DFT results

With r2SCAN, we obtain for HfV<sub>2</sub>O<sub>4</sub> in No. 74 a magnetic moment per atom of 0.00 Bohr magnetons per atom.
With r2SCAN, we obtain for Mo<sub>3</sub>Co<sub>2</sub>Ni in No. 187 a magnetic moment per atom of 0.33 Bohr magnetons per atom.